Computed values

Within r2SCAN meta-GGA, cesium thallium fluoride (CsTl2F7) [No. 65] is found to have an E_f of -2.3 eV per atom.

ordered Rb1.5K0.5LiBi [No. 156] was studied in r²SCAN+rVV10, where its average Bader charge of Rb equals 0.67 e, its average Bader charge of K equals 0.71 e, its average Bader charge of Li equals 0.86 e and its average Bader charge of Bi equals -2.22 e.